First-principles data

Task: estimate the r²SCAN result for the Sr-Ag-Zn-In compound SrAgZn2In (Imm2).
Answer: density of states within about 0.2 eV of the Fermi level 0.489 states/eV per atom

Task: estimate the rev-vdW-DF2 result for the (100) surface of WPd3 (Pmmn) (4.5 Å film) (remark: doubtful).
Answer: work function 5.17 eV